{"formula": "gas-phase dissociative ionization e⁻ + SiCl2(OiPr) → SiCl2⁺ + OiPr + 2 e⁻", "xc": "CCSD(T)//ωB97X-D3(BJ)", "remark": "not checked against measurements", "0 K thermochemical threshold energy [eV]": 12.80}
{"formula": "Al in place of one Rh atom 0.2 Å below the Al/Rh-terminated RhAl(110) surface", "xc": "rev-vdW-DF2", "Δz of Al from the topmost clean-surface atoms (positive outward) [Å]": 0.16, "shift of Al from its lattice site [Å]": 0.35, "distance between Al and its nearest Al neighbour [Å]": 2.73, "shortest d(Al–Rh) [Å]": 2.73, "net Bader charge of Al [e]": 0.62, "maximum relaxation distance of any host atom [Å]": 0.28}
{"formula": "monoclinic hafnium dioxide", "sg": "P2_1/c", "case": "Na(Hf)", "xc": "r2SCAN with HSE06 band edges + a polaron self-interaction correction", "remark": "a charge may not be stable; the host's gap may be too narrow; the carriers probably lie mostly on the host's atoms", "E(2−/3−) - E_VBM [eV]": 1.65, "E_CBM - E(2−/3−) [eV]": 4.03}
{"formula": "low-density a-InGaZnO4 model with ρ = 4.75 g·cm⁻³", "case": "H atom (neighbours Ga at 1.59 Å (which has 3 O); nearest O at 2.63 and 2.70 Å) at an O vacancy holding one H (charge -1; as H on metal; the missing O was bonded to 1 In and 2 Ga; nearest metals Ga at 1.6 Å, Ga at 1.8 Å, In at 2.3 Å, Zn at 3.2 Å and Zn at 3.2 Å)", "xc": "r²SCAN", "remark": "such values missed their lab check, which had only other elements; a learned potential made the glass; metals trap two of the electrons, and in HSE06 such forms are almost never as stable as charge +1", "²H quadrupole coupling constant C_Q [MHz]": 0.063, "ηQ": 0.18}
{"formula": "the reaction Ni(tmeda)Cl2* + SiCl3* → Ni(tmeda)Cl* + SiCl4* on Ni/Si-terminated NiSi(111)", "case": "tmeda: tetramethylethylenediamine", "xc": "RPBE//rev-vdW-DF2", "remark": "this method puts whole depositions too far uphill", "reaction energy relative to isolated adsorbed species, without coadsorbate interactions [eV]": -0.53}
{"formula": "gas-phase reaction TaCl4(NC4H8) → TaCl4 + NC4H8", "case": "NC4H8: pyrrolidino", "xc": "CCSD(T)//PBE0-D3(BJ)", "remark": "not checked against measurements", "BDE_298 [kJ/mol]": 326.6}
{"formula": "In-Ga-Zn oxide (amorphous, 3:1:2 metal atomic ratio)", "case": "O atom (bonded to 4 In at 2.14 to 2.31 Å), defect-free quenched configuration #1", "xc": "r2SCAN with semicore states", "remark": "such values missed their lab check; a learned potential made the glass; the sign means little, as η is near 1", "¹⁷O NMR quadrupolar coupling parameter C_Q [MHz]": 2.35}
{"formula": "surface site with coordination number 5 on α-AlF3(01-12)", "case": "reaction Al(C2H5)3* → Al vacancy + Al(C2H5)3(g) at a top Al atom (originally bonded to 5 F), simulation cell with a 1.92 nm² cross-section parallel to the surface", "xc": "ωB97M-V//r2SCAN+rVV10", "remark": "not checked against measurements; a state may be metastable", "energy change on desorption of the etch product [eV]": 2.52}